{"formula": "bixbyite In2O3", "sg": "Ia-3", "case": "vacancy of In next to interstitial H, charge -1, spin 1/2, on the In site with 6 O at a mean 2.19 Å, about C1 symmetry, nucleus: In with 6 O at 2.13 to 2.26 Å, 4.77 Å from the atom with the most spin", "xc": "DD-PBE0 on HSE06 geometries", "remark": "this charge is never the stable one; the isotropic part lacks core polarization", "isotropic ¹¹⁵In hyperfine coupling a [MHz]": -26.0, "axial ¹¹⁵In hyperfine coupling b (A∥ = a + 2b) [MHz]": 1.53}